DFT results

adsorbate-free Rh(111), Cl atom (bonded to 3 Rh of the surface; one of 2 alike) of reacted MoOCl4 (split into Cl2MoO (on Rh) and 2 × Cl (on Rh)), coverage 1.01 × 10¹⁴ cm⁻² / r2SCAN+rVV10 (remark: other products may be lower) / smallest r(Cl–Rh) to a substrate atom: 2.39 Å / maximum Cl–Rh bond distance to the substrate: 2.47 Å / height relative to the topmost heavy atom of the surface before adsorption: 1.9 Å